Calculated properties

amorphous SiO₂ with 4.1 OH groups/nm², Sb atom (in C2H6NSb; bonded to N, and to 2 O of the surface) of the adsorbed product of the step O-H* + O-Sb(NMe2)2* → (O)2Sb(NMe2)* + HNMe2 (earlier: Sb(NMe2)3 binds at O-H and loses NMe2 as HNMe2), θ = 0.69 nm⁻² / r2SCAN ΔSCF on r2SCAN+rVV10 geometries (remark: not checked against measurements; one small patch, and a learned potential made the glass; the surface is metastable, as it has a lower form; the product may have lower forms; less sure, as electrons probably drifted into a level that the hole pulls down) / core-level Sb 3d5/2 binding-energy shift (relative to Sb bonded to 3 N in gaseous Sb(NMe2)3): 1.27 eV / final-state (screening) part of the Sb 3d5/2 shift (relative to Sb bonded to 3 N in gaseous Sb(NMe2)3): -0.28 eV